We ran hybrid DFT (HSE06) on MgYRh4Sb2(11-20) (R-3m, No. 166) (8.9 Å thick) and found that its electronic DOS in a window of about ±0.2 eV centered on the Fermi energy is 0.375 states/eV per atom.
When Hf3Pt2PdZnIn2(010) (Amm2, No. 38) (6.4 Å thick) is calculated with r²SCAN+SOC, the electronic DOS in a window of about ±0.2 eV centered on the Fermi energy is 0.950 states/eV per atom.
When Sc2Pd3Sn2(11-20) (R3m, No. 160) (4.5 Å thick) is calculated with DFT (r2SCAN), the electronic DOS in a window of about ±0.2 eV centered on the Fermi energy is 0.549 states/eV per atom.
When the (110) surface of TaNb2W8 (C2/m) (9.3 Å film) is calculated with SOGGA, the electronic DOS in a window of about ±0.2 eV centered on the Fermi energy is 0.859 states/eV per atom.
We ran DFT (r2SCAN) on V2ZnN(10-10) (P63/mmc, No. 194) (7.4 Å thick) and found that its electronic DOS in a window of about ±0.2 eV centered on the Fermi energy is 0.772 states/eV per atom.
When the (010) surface of MnFe2Ga (Immm) (8.0 Å film) is calculated with HISS, the electronic DOS in a window of about ±0.2 eV centered on the Fermi energy is 0.292 states/eV per atom, the spin polarization near the Fermi level is -0.14 % and the maximum local spin moment is 4.228 μ_B.
When Ta2W9Mo(10-10) (P-3m1, No. 164) (7.8 Å thick) is calculated with r²SCAN+D3(BJ)-ATM, the electronic DOS in a window of about ±0.2 eV centered on the Fermi energy is 0.712 states/eV per atom.
We ran rev-vdW-DF2 on VTe3 (P21/m, No. 11) and found that its electronic DOS in a window of about ±0.2 eV centered on the Fermi energy is 0.547 states/eV per atom, its spin polarization near the Fermi level is 28.38 % and its maximum local spin moment is 0.619 μ_B.
When Sr2CuO2ClBr(100) (I4mm, No. 107) (3.9 Å thick) is calculated with DFT-PBEsol, the electronic DOS in a window of about ±0.2 eV centered on the Fermi energy is 0.248 states/eV per atom.
When HfRhSi(001) (Pnma, No. 62) (11.1 Å thick) is calculated with DFT (LDA), the electronic DOS in a window of about ±0.2 eV centered on the Fermi energy is 0.783 states/eV per atom.
When ZrTi2Te4 (C2/m, No. 12) is calculated with DFT-PBEsol, the electronic DOS in a window of about ±0.2 eV centered on the Fermi energy is 0.667 states/eV per atom.
When Sc4Zn(101) (I4/mmm, No. 139) (9.6 Å thick) is calculated with HSE12, the electronic DOS in a window of about ±0.2 eV centered on the Fermi energy is 0.657 states/eV per atom.
We ran DFT-PBEsol on IrNi(001) (I41/amd, No. 141) (7.5 Å thick) and found that its electronic DOS in a window of about ±0.2 eV centered on the Fermi energy is 1.686 states/eV per atom.
We ran r²SCAN+SOC on the (10-10) surface of PtAg5 (P-62m) (17.0 Å film) and found that its electronic DOS in a window of about ±0.2 eV centered on the Fermi energy is 0.281 states/eV per atom.
We ran DFT (r2SCAN) on the (100) surface of Ga7Al3 (C2/m) (22.2 Å film) (remark: doubtful) and found that its electronic DOS in a window of about ±0.2 eV centered on the Fermi energy is 0.338 states/eV per atom.
We ran rVV10 on a (001)-oriented slab of NiCuTe (with a thickness of about 12 Å, orientation given in the ordered crystal's own axes) and found that its electronic DOS in a window of about ±0.2 eV centered on the Fermi energy is 0.645 states/eV per atom.
When a (110)-oriented slab of CaLaCuGa (approximately 10 Å thick, with Mg on the outermost Ca sites) is calculated with vdW-DF, the electronic DOS in a window of about ±0.2 eV centered on the Fermi energy is 0.623 states/eV per atom.
When Ni2Zn2Ge(10-10) (P-3m1, No. 164) (13.6 Å thick) is calculated with r²SCAN+rVV10, the electronic DOS in a window of about ±0.2 eV centered on the Fermi energy is 0.441 states/eV per atom.
When Sc2In3(100) (P4/m, No. 83) (17.7 Å thick) is calculated with r²SCAN+D3(BJ), the electronic DOS in a window of about ±0.2 eV centered on the Fermi energy is 0.671 states/eV per atom.
We ran DFT-PBEsol on BaNiGe (P4/nmm, No. 129) and found that its electronic DOS in a window of about ±0.2 eV centered on the Fermi energy is 0.779 states/eV per atom, its G_VRH is 13.63 GPa, its Hill-averaged Young's modulus is 34.07 GPa, its second-order elastic constant C11 is 76.39 GPa, its second-order elastic constant C12 is 2.74 GPa and its second-order elastic constant C13 is 12.30 GPa.
When the (11-20) surface of ScHfN (P3m1) (4.8 Å film) is calculated with DFT (r2SCAN), the electronic DOS in a window of about ±0.2 eV centered on the Fermi energy is 1.000 states/eV per atom.
When Ir5Pt (Cmmm) is calculated with DFT-PBEsol, the electronic DOS in a window of about ±0.2 eV centered on the Fermi energy is 0.996 states/eV per atom.
We ran TASK on the (110) surface of TaNiAl2 (P4/mmm) (4.0 Å film) and found that its electronic DOS in a window of about ±0.2 eV centered on the Fermi energy is 0.330 states/eV per atom.
When Mg6Ir2Ag(10-10) (P-3m1, No. 164) (7.9 Å thick) is calculated with hybrid DFT (HSE06) (remark: doubtful), the electronic DOS in a window of about ±0.2 eV centered on the Fermi energy is 0.315 states/eV per atom.
When SrRhSn(100) (P4/nmm, No. 129) (13.4 Å thick) is calculated with DFT-PBEsol, the electronic DOS in a window of about ±0.2 eV centered on the Fermi energy is 0.671 states/eV per atom.
We ran r²SCAN+D4 on a 2D form of CuO2 (R-3m, No. 166) (2L) and found that its electronic DOS in a window of about ±0.2 eV centered on the Fermi energy is 1.180 states/eV per atom.
When a (110)-oriented slab of MgScZr2 (approximately 9 Å thick, with Zn on the outermost Mg sites) is calculated with HISS+SOC, the electronic DOS in a window of about ±0.2 eV centered on the Fermi energy is 0.869 states/eV per atom.
We ran DFT-PBEsol on Ti4SnC2P (P-6m2) and found that its electronic DOS in a window of about ±0.2 eV centered on the Fermi energy is 0.333 states/eV per atom, its G_VRH is 118.0 GPa, its Hill-averaged Young's modulus is 287.1 GPa, its second-order elastic constant C11 is 310.0 GPa, its second-order elastic constant C12 is 90.38 GPa and its second-order elastic constant C13 is 99.40 GPa.
We ran vdW-DF-C09 on Ni3In (I4/mmm, No. 139) (remark: doubtful: the average over energy may be far from the value at the Fermi level itself, and can even change the other way) and found that its electronic DOS in a window of about ±0.2 eV centered on the Fermi energy is 1.391 states/eV per atom.
When the (100) surface of CaNiAsN (P4/nmm) (5.5 Å film) is calculated with BEEF-vdW, the electronic DOS in a window of about ±0.2 eV centered on the Fermi energy is 0.379 states/eV per atom.
When a 2D form of TaMoS2Te2 (Pm, No. 6) (1L nanosheet) is calculated with hybrid DFT (HSE06), the electronic DOS in a window of about ±0.2 eV centered on the Fermi energy is 0.306 states/eV per atom.
We ran DFT (r2SCAN) on HfTiMoNi(110) (F-43m, No. 216) (4.4 Å thick) and found that its electronic DOS in a window of about ±0.2 eV centered on the Fermi energy is 0.785 states/eV per atom.